Calculations on a random solid solution of MgSiAs₁.₇₆₇P₀.₂₃₃ in I-42d, tetragonal with r2SCAN meta-GGA yield a formation energy of -0.4 eV/atom.

With HSE06 hybrid DFT, we obtain for the (110) facet of strontium gallium tantalate (Sr₂GaTaO₆) in I4/m, tetragonal (outermost layer Sr₂O₂, subsurface O, from the bulk band edges) an E_vac − E_VBM of 5.1 eV.

Calculations on N on Se's site in Ba3P2Se8 in P21/c (site 4e at 0.12 0.55 0.15) with r2SCAN+rVV10 with HSE06 band edges (remark: further charges may be stable) yield a ZPL energy for electron capture by the 0 charge state of 1.36 eV, an E_rel (e⁻ capture at q = 0) of 0.65 eV, an average vibrational quantum for electron capture by a centre of charge 0 of 37 meV, a classical electron capture barrier for charge state 0 of 0.19 eV, an emission peak energy for radiative electron capture in charge state 0 of 0.71 eV and a free-to-bound emission linewidth at 300 K (electron capture in charge state 0) of 0.47 eV.

Calculations on the (101) facet of Pd₃Pt₂Ag in P4/mmm, tetragonal (outermost layer PdPt, subsurface PdAg) with r2SCAN meta-GGA yield a directionally averaged tensile surface stress of 1.8 N/m.

Calculations on the La(Al)-Ti(Al) complex in sapphire (aluminum(III) oxide) with r2SCAN meta-GGA yield a (3+/2+) thermodynamic transition level above the valence band edge of -0.50 eV, a (2+/+) thermodynamic transition level above the valence band edge of -0.09 eV, a (+/0) thermodynamic transition level above the valence band edge of 3.80 eV, an acceptor ionization energy (0/-) of 5.34 eV and a (-/2-) thermodynamic transition level above the valence band edge of 7.08 eV.

Calculations on a random solid solution of GaN₀.₀₃₃P₀.₉₆₇ in P6₃mc, hexagonal with HSE06 hybrid DFT yield a calculated Eg of 2.1 eV.

With HSE06 hybrid DFT, we obtain for the Bi(Si)-In(Si) complex in diamond cubic elemental silicon in Fd-3m, cubic a spin magnetic moment in the 0 charge state of 0 μB.

Calculations on the (102) surface of La2Zn2SbAsO2 in P4mm (ending in Zn over O and As, from the bulk band edges) with r2SCAN meta-GGA yield an E_vac − E_VBM of 3.9 eV.

Calculations on the (023) facet of strontium thioaluminate (SrAl₂S₄) in Cccm, orthorhombic (outermost layer AlS, subsurface S, from the bulk band edges) with HSE06 hybrid DFT yield an E_vac − E_VBM of 7.0 eV.

With r2SCAN meta-GGA, we obtain for the (100) facet of Mg(BF₄)F in C2/c, monoclinic (outermost layer F, subsurface MgBF₃) a γ_surf of 0.3 J/m^2.

Calculations on the (110) facet of titanite-type CaGe₂O₅ in C2/c, monoclinic (outermost layer O, subsurface CaGeO) with r2SCAN meta-GGA yield a change in distance of the outermost O atoms from the slab midplane on relaxation of -0.40 angstrom.

With r2SCAN meta-GGA, we obtain for the (10-12) facet of BaCuP in P6₃/mmc, hexagonal (outermost layer CuP, subsurface 2 Ba) a γ_surf of 0.6 J/m^2.